compound & space group & system & method & minimum over k of Ec(k) − Ev(k) in r2SCAN-based G0W0 [eV] & difference between the direct and fundamental band gaps (G0W0 from r2SCAN) [eV] \\
\hline
Be2PdS3 & P42/mmc & start: r²SCAN & G0W0@r²SCAN & 2.41 & 0.03 \\